{"formula": "Rb2PtS2 (rubidium platinum sulfide)", "sg": "Immm", "xc": "r2SCAN+rVV10", "elastic constant C11 [GPa]": 133, "elastic constant C12 [GPa]": 28.7, "elastic constant C13 [GPa]": 19.4, "elastic constant C22 [GPa]": 57.6, "elastic constant C23 [GPa]": 22.0, "elastic constant C33 [GPa]": 64.2}
{"formula": "FeNbO4 (iron niobium oxide)", "sg": "C2/m", "xc": "r2SCAN+U", "elastic constant C11 [GPa]": 262, "elastic constant C12 [GPa]": 138, "elastic constant C13 [GPa]": 116, "elastic constant C22 [GPa]": 325, "elastic constant C23 [GPa]": 97.4, "elastic constant C33 [GPa]": 309}
{"formula": "NaCo2As3O10", "sg": "P-1", "xc": "r2SCAN+U", "elastic constant C11 [GPa]": 133, "elastic constant C12 [GPa]": 45.8, "elastic constant C13 [GPa]": 50.5, "elastic constant C22 [GPa]": 144, "elastic constant C23 [GPa]": 47.3, "elastic constant C33 [GPa]": 116}
{"formula": "intermetallic MoCoNi6", "sg": "Amm2", "xc": "DFT (r2SCAN)", "elastic constant C44 [GPa]": 141, "elastic constant C55 [GPa]": 148, "elastic constant C66 [GPa]": 145}